Simulation summary

Y2Te2Se, 2D sheet, double layer, interlayer rotation 180°, Te–Te eclipsed across the interface by PBE+D3(BJ) => lattice constant a 4.196 Å, mean distance to the nearest neighbour 2.959 Å, height between the outermost atoms 17.60 Å, spacing of the two layers' centres 10.66 Å
Bi2Zn (I4/mmm, No. 139) by DFT (LDA) => density of states within about 0.4 eV of the Fermi level 0.480 states/eV per atom